DFT results

When Ir_i in amorphous HfAl₂O₅ (charge +2, mean over cells' lowest sites) is calculated with DFT (r2SCAN) (remark: this method missed its lab check; a learned potential made the glass), the minimum interatomic distance to Ir is 1.96 Å.
We ran DFT (r2SCAN) on an extra Ir atom in amorphous Nb2O5 (charge +3, mean over cells' lowest sites) (remark: this method missed its lab check; a learned potential made the glass) and found that its minimum interatomic distance to Ir is 1.99 Å.
When Ir_i in amorphous Na₂Si₂O₅ (charge +2, mean over cells' lowest sites) is calculated with DFT (r2SCAN) (remark: this method missed its lab check; a learned potential made the glass), the minimum interatomic distance to Ir is 1.98 Å.
We ran DFT (r2SCAN) on an extra Ir atom in densified amorphous SiO₂ (charge -1, mean over cells' lowest sites) (remark: this method missed its lab check; the glass is a bond-switching model) and found that its minimum interatomic distance to Ir is 1.94 Å.